Formula  Symmetry  Case  Method  Result  experimental value
ordered PtGe0.5Si0.5  #26  -  PBEsol  longest distance from Ge to its first shell of neighbours 2.948 Å  -
Ta2Nb3N5  Cm  -  PBE  volume 10.9 Å³ per atom  -
face-centered cubic Al  -  -  revPBE  bulk modulus 77 GPa  bulk modulus 75 GPa (adiabatic)
Y2InN3  P-3m1  -  GW (G0W0 from PBE)  theoretical smallest direct gap 2.656 eV  -
Ta2NbCN2  #156  -  PBEsol  volume 10.8 Å³ per atom  -
YNbO4  P-4m2  -  r²SCAN  lowest optical phonon at the zone centre (negative if imaginary) -205.5 cm⁻¹  -
ordered Ta0.5Nb0.5P  #5  -  PET-OMat-S (machine-learned potential)  formation energy -0.95 eV per atom  -
ordered Sn0.5Si0.5C  #186  under +1.5% shear between [1-100] and [0001]  HSE06  theoretical band gap 1.94 eV  -